compound; space group; case; method; result
1T-niobium ditelluride; P-3m1, No. 164; -0.8% uniaxial strain along [11-20]; HSE06+D3(BJ); "density of states within about 0.2 eV of the Fermi energy 0.485 states/eV per atom; mean carrier speed at the Fermi energy 5.929 10⁵ m/s; strain energy Es 0.611 meV per atom; uniaxial stress σ (positive in tension) -0.916 GPa"
V2GaC; P6_3/mmc, No. 194; -; HSE; density of states within about 0.2 eV of the Fermi energy 0.421 states/eV per atom
RuCo3GeSi3; R3, No. 146; -2% biaxial strain in the (0001) plane; AM05; density of states within about 0.2 eV of the Fermi energy 0.746 states/eV per atom
TaV7; I4/mmm, No. 139; at 8 GPa; r²SCAN; density of states within about 0.2 eV of the Fermi energy 1.604 states/eV per atom
CdSc2Ni; P4/mmm; -; GGA-PBEsol; "density of states within about 0.2 eV of the Fermi energy 0.716 states/eV per atom; mean carrier speed at the Fermi energy 4.233 10⁵ m/s"
Zr4TiIn5; P4/mmm, No. 123; -; TASK; density of states within about 0.2 eV of the Fermi energy 0.581 states/eV per atom
CaMgNi4; F-43m; -; PBEsol+SOC; density of states within about 0.2 eV of the Fermi energy 1.077 states/eV per atom
CrV2MoN4; P-3m1, No. 164; -; r²SCAN; density of states within about 0.2 eV of the Fermi energy 0.355 states/eV per atom
RuNi4Al5; P4/mmm, No. 123; +1.5% uniaxial strain along [001], other dimensions held; GGA-PBEsol; "density of states within about 0.2 eV of the Fermi energy 0.435 states/eV per atom; strain energy Es 2.029 meV per atom; uniaxial stress σ (positive in tension) 3.655 GPa"
Au2Al3; P-3m1; -; rMS-RPBEl; density of states within about 0.2 eV of the Fermi energy 0.279 states/eV per atom
SrRu2Pb2; I4/mmm, No. 139; -; WC; density of states within about 0.2 eV of the Fermi energy 0.630 states/eV per atom
Sc2Nb2Fe2SiGe3; Cm; -0.75% biaxial strain in the (100) plane; GGA-PBEsol; "density of states within about 0.2 eV of the Fermi energy 0.699 states/eV per atom; strain energy Es 1.470 meV per atom; mean in-plane stress σ∥ (positive = tensile) -2.059 GPa"
SrPd2Si2; P4/nmm; -; HLE17; density of states within about 0.2 eV of the Fermi energy 0.453 states/eV per atom
Nb2AlMo; Fm-3m, No. 225; -; r²SCAN; "density of states within about 0.2 eV of the Fermi energy 1.035 states/eV per atom; mean carrier speed at the Fermi energy 3.120 10⁵ m/s; C11 172.2 GPa; C12 194.9 GPa; C44 73.56 GPa"
Sc2Sn3N4; P-3m1; -; LDA; density of states within about 0.2 eV of the Fermi energy 0.137 states/eV per atom
LiTiZr2O6; I4/m, No. 87; on the lattice of LiTiPb2O6; r²SCAN; "density of states within about 0.2 eV of the Fermi energy 0.263 states/eV per atom; spin polarization near the Fermi level 93.11 %; maximum spin magnetic moment on a single atom 0.362 Bohr magnetons"